Calculated properties

compound & space group & system & method & result & measured \\
\hline
SnPtS2Te2 & Imm2 & +1% uniaxial strain along [010] & DFT (r2SCAN) & cell parameter a 7.653 Å; lattice constant b 7.921 Å; cell length c 10.61 Å; volumetric mass density 6.536 g cm⁻³; average nearest-neighbour interatomic distance 2.560 Å; distance from tin to the closest atom in its first coordination shell 2.596 Å & - \\
Pb₅SSe₃Te & #160 & - & DFT (r2SCAN) & cell parameter a 4.391 Å; cell length c 53.73 Å; volumetric mass density 7.957 g cm⁻³; average nearest-neighbour interatomic distance 3.081 Å & - \\
Sn₅Ge₁₀Pb & #156 & -1% biaxial strain in the (0001) plane & DFT (r2SCAN) & cell parameter a 4.216 Å; cell length c 28.32 Å; volumetric mass density 5.817 g cm⁻³; average nearest-neighbour interatomic distance 2.554 Å; distance from germanium to the closest atom in its first coordination shell 2.439 Å; d_max from Ge to its first coordination shell 2.751 Å & - \\
In₅Cu₃Co₂ & #156 & at 4 GPa & DFT (r2SCAN) & cell parameter a 3.039 Å; cell length c 21.18 Å; volumetric mass density 8.649 g cm⁻³; average nearest-neighbour interatomic distance 2.631 Å; distance from copper to the closest atom in its first coordination shell 2.427 Å; d_max from Cu to its first coordination shell 2.692 Å & - \\
SnHf₂S₄Te₂ & #156 & -2.4% biaxial strain in the (0001) plane & r2SCAN+D3(BJ) & cell parameter a 3.658 Å; cell length c 18.97 Å; volumetric mass density 6.490 g cm⁻³; average nearest-neighbour interatomic distance 2.614 Å; distance from sulfur to the closest atom in its first coordination shell 2.504 Å; d_max from S to its first coordination shell 2.574 Å & - \\
BiAgBaTe₃ & #11 & - & DFT (r2SCAN) & cell parameter a 9.402 Å; lattice constant b 4.574 Å; cell length c 10.07 Å; volumetric mass density 6.607 g cm⁻³; average nearest-neighbour interatomic distance 3.071 Å; ∠(a, c) of the conventional cell 103.6 deg & - \\
HfAc₂N₂S₂ & #139 & - & hybrid DFT (HSE06) & cell parameter a 4.295 Å; cell length c 15.12 Å; volumetric mass density 8.626 g cm⁻³; average nearest-neighbour interatomic distance 2.473 Å & - \\
AgCr₂S₄ & #227 & spins parallel & DFT-PBEsol & cell parameter a 9.973 Å; volumetric mass density 4.554 g cm⁻³; average nearest-neighbour interatomic distance 2.367 Å & - \\
SnBaF₆ & #225 & +0.8% biaxial strain in the (111) plane & hybrid DFT (HSE06) & cell parameter a 9.130 Å; volumetric mass density 3.231 g cm⁻³; average nearest-neighbour interatomic distance 2.053 Å; distance from tin to the closest atom in its first coordination shell 1.976 Å; d_max from Sn to its first coordination shell 1.976 Å; strain perpendicular to the (111) plane -1.270 % & - \\
double perovskite OsCoSr₂O₆ & #87 & - & DFT-PBEsol & cell parameter a 5.475 Å; cell length c 7.896 Å; volumetric mass density 7.303 g cm⁻³; average nearest-neighbour interatomic distance 2.062 Å & a = 5.548, c = 7.956 Å (double perovskite) \\
Pd4Cu3Sn2 & C2/m & - & DFT (r2SCAN) & cell parameter a 8.264 Å; lattice constant b 4.077 Å; cell length c 8.199 Å; volumetric mass density 10.52 g cm⁻³; average nearest-neighbour interatomic distance 2.649 Å; ∠(a, c) of the conventional cell 102.5 deg & - \\
Sr2Bi2O2Se3 & C2/m & - & hybrid DFT (HSE06) & cell parameter a 13.60 Å; lattice constant b 4.093 Å; cell length c 9.623 Å; volumetric mass density 6.413 g cm⁻³; average nearest-neighbour interatomic distance 2.444 Å; ∠(a, c) of the conventional cell 123.5 deg & - \\